DFT results

Within DFT (PBEsol), the band of the symmetric C-H stretch of CH3 bonded to Si (3 modes per cell) at the reacting site after the step SiMe3(NMe2) → SiMe3* + NMe2* on bare hexagonal La2O3(0001) (1.2 nm² cell) (remark: such values missed their lab check in r2SCAN+rVV10; the product may have lower forms) is found to have a harmonic wavenumber (intensity-weighted mean) of 2898 cm-1.
Within PBEsol ΔSCF on r2SCAN+rVV10 geometries, a Sn atom (in C4H13N2OSn; bonded to 2 N and O, and to 2 O of the surface) of the adsorbed product of the step O-Sn(NMe2)3* + H2O → O-Sn(NMe2)2(OH)* + HNMe2 (earlier: Sn(NMe2)4 binds at O-H and loses NMe2 as HNMe2) on hydroxylated monoclinic HfO2(-111), with 2.3 terminal OH and 2.3 bridging OH per nm² (coverage 0.76 per nm²) (remark: its lab check passed, but had no case like this; its calibration, in a metal, may not carry over; the product may have lower forms) is found to have a core-level Sn 3d5/2 binding energy (from the vacuum level of the adsorbate-free surface, calibrated to one measured line) of 491.42 eV.
Si–N bond cleavage in the silicon nitride cluster model Si(NH2)F2-N(SiH3)2 by two HF molecules in aqueous solution (reactants plus 3 explicit H2O, preformed etchant complex conc. 1 M, associative mechanism) was studied in r2SCAN-D4/SMD//B3LYP-D4 (remark: this method missed its lab check), where its Gibbs energy of the reactant complex relative to the separated reactants (25 °C) equals 31.3 kJ/mol, its Gibbs energy of the first intermediate relative to the separated reactants (adduct, 25 °C) equals -36.8 kJ/mol, its Gibbs energy of the second transition state relative to the separated reactants (Si-F forms and H transfer, 25 °C) equals -30.0 kJ/mol, its Gibbs energy of the second intermediate relative to the separated reactants (adduct, 25 °C) equals -62.6 kJ/mol, its Gibbs energy of the third transition state relative to the separated reactants (2 H transfers, 25 °C) equals -56.3 kJ/mol and its Gibbs energy of the third intermediate relative to the separated reactants (adduct, 25 °C) equals -97.6 kJ/mol.
an excess carbon atom in a-Ru70Ta30 (arithmetic mean over the sampled cells, lowest-energy position) was studied in r2SCAN meta-GGA (remark: a learned potential made the glass), where its distance from C to the nearest host atom equals 2.03 Å and its coordination number of C equals 6.7.
the reaction Zr(cyclo[C(CH3)CHCCHCH])(CH3O)(MeCp)(CH3)* → Zr(CH3O)(MeCp)(CH3)* + cyclo[C(CH3)CHCCHCH]* on Al-terminated D023-ZrAl3(110) was studied in rev-vdW-DF2, where its Zr-C distance in the transition state (breaking bond) equals 3.14 Å, its magnitude of the transition state's imaginary frequency (rigid slab) equals 84 cm-1, its net Bader charge on the adsorbate in the transition state equals -1.79 e and its zero-point correction to the forward barrier equals -0.09 eV.
Within r2SCAN meta-GGA, an In atom (bonded to 6 O at 2.08 to 2.40 Å) in a-In–Ga–Zn–O with cation ratio In:Ga:Zn = 2:1:3 (sample 6, generated by quenching, no defect introduced) (remark: such values missed their lab check, which had only other elements; a learned potential made the glass) is found to have a quadrupole coupling C_Q of ¹¹⁵In of 180 MHz and a field-gradient asymmetry η of 0.88.
Within RPBE//r2SCAN+rVV10, the removal of one surface atom as WF(g) on clean W(100) surface after uptake of 5.0 F atoms/nm² (surface unit cell of 0.80 nm²) (remark: not checked against measurements; an upper bound; r2SCAN+rVV10's magnetism here may be an artefact) is found to have a removal energy (at the easiest site found, with any ligands taken from the surface) of 7.44 eV.
A Zn atom (bonded to 4 O; 3.15 Å from the defect) at an O vacancy with one H 2.0 Å away (charge -1; as H on metal; the missing O was bonded to 1 In, 1 Ga and 1 Zn; the metals nearest to the vacant site are Zn at 1.6 Å, Ga at 1.7 Å, In at 2.3 Å, Zn at 3.4 Å and In at 3.4 Å) in amorphous In-Ga-Zn oxide (In:Ga:Zn = 5:1:6) was studied in HSE06 on r2SCAN geometries (remark: such values missed their lab check; a learned potential made the glass; it may ionize in a larger cell; metals trap two of the electrons, and in HSE06 such forms are almost never as stable as charge +1), where its quadrupole coupling C_Q of ⁶⁷Zn equals -18.0 MHz.
Within harmonic transition-state theory on rev-vdW-DF2, the elementary step O2* → 2 O* on the Si termination of tetragonal WSi2(112) at a precoverage of 12.9 O nm⁻² (1.24 nm² surface supercell) (remark: this method missed its lab check on clean surfaces' barriers; the surface itself rearranges; the layer rearranges into a higher form than its reference, and a lower one may exist; it may split as it lands; may include a further rebuilding of the surface) is found to have a log10 of the forward rate constant in s⁻¹ (200 °C) of 9.2, a log10 of the forward rate constant in s⁻¹ (300 °C) of 9.9 and a log10 of the forward rate constant in s⁻¹ (400 °C) of 10.4.
Within HSE06 hybrid DFT, a C dangling bond (backed by three Si) with B in place of the C near the interface of SiO2 on the polar faces of 4H-SiC (1.0 Å into the 4H-SiC from interface 2, the C face, (000-1), of 4H-SiC against SiO2) (remark: one site in one model; not checked against measurements) is found to have a passivation reaction energy (negative if exothermic) exchanging atoms with α-rhombohedral B and graphite (Fermi level at mid-gap of 4H-SiC) of 0.97 eV.
an As-substituted Si dangling-bond site (two Si and one O back-bonds) near the Al2O3/Si(001) interface (0.6 Å deep in Si, interface 2, bottom Si(001)/Al2O3 interface) was studied in HSE06 hybrid DFT (remark: one site in one model), where its net spin moment (charge state -1) equals 1 μB, its length of the As atom's shortest bond, to Si (charge state -1) equals 2.356 Å, its intrinsic atomic orbital (IAO) charge of the As atom (charge state -1) equals -0.06 e and its largest Hirshfeld spin of one atom, on As (charge state -1) equals 0.64 μB.
Within r2SCAN+rVV10, the reaction O-H* + SiH3Cl → O-SiH3* + HCl (first ligand exchange) on hydroxylated α-Al2O3(0001) (15.3 bridging OH nm⁻²) (1.37 nm² surface cell) is found to have a length of the new Si-O bond in the product of 1.62 Å.
H2PO4⁻-mediated Si–N bond breaking in the Si(NHSiH3)F2-NHSiH3 cluster model of silicon nitride in water (plus 3 explicit H2O, etchant conc. 1 M, proceeding associatively) was studied in B3LYP-D4/C-PCM (remark: this method missed its lab check; ωB97M-V's Si-N barriers are far below those from measured etch rates), where its Gibbs energy rise at 25 °C (between the two points that set ωB97M-V's barrier) equals 41.9 kJ/mol.
AlH(CH3)2* dissociation to Al(CH3)2* + H* on the (110) face of Al-terminated Al3Ta carrying 8.6 CH3O per nm² (1.4 nm² surface supercell) was studied in r2SCAN+rVV10//rev-vdW-DF2 (remark: the same calculation in rev-vdW-DF2 missed its lab check on clean surfaces' barriers; the layer has a lower arrangement that the search missed; the surface itself rearranges; the layer rearranges into a higher form than its reference, and a lower one may exist; the barrier may be too low, as DFT didn't follow the whole path; it binds differently on the clean surface), where its energy of the transition state less that on the clean surface, both relative to the gas equals 1.49 eV.
Within r2SCAN meta-GGA, a pair made of the N interstitial and an Y monovacancy in Al3Y [P63/mmc, no. 194] (remark: not checked against measurements; only metastable, as the same atoms are lower as a pair) is found to have a formation energy relative to that of N's most stable site (extreme Al-rich limit, where a native defect costs no energy) of 0.47 eV, a formation energy relative to that of N's most stable site (extreme Y-rich limit, where a native defect costs no energy) of 4.02 eV and a formation energy relative to that of N's most stable site (chemical potentials midway between their two extremes) of 2.24 eV.
Within HISS, O interstitial near the amorphous HfO2/amorphous InGa3Zn2O8 interface (3.4 Å deep in the a-HfO2 layer measured from interface 2, with bonds to 2 Hf and 1 O when charged +2, and to 3 Hf when charged -2) (remark: one site in one model; shallow levels aren't counted; includes a wider rearrangement of the stack; the defect moves or rebonds away from this site; its depth differs with its charge) is found to have a stable charge with the Fermi level at the VBM of amorphous InGa3Zn2O8 of 2 e and a stable charge with the Fermi level at the CBM of amorphous InGa3Zn2O8 of -2 e.